Calculated properties

## Al(CH3)F2* → Al(CH3)F* + F* on the Al-terminated NiAl(100) surface
rev-vdW-DF2 results
TS Al···F distance (bond cleavage): 3.10 angstrom
magnitude of the imaginary vibrational wavenumber at the saddle point, slab kept rigid: 61 cm-1
Q_ads^TS (Bader, net): -1.56 e
ΔE_ZPE‡ for the forward reaction: -0.02 eV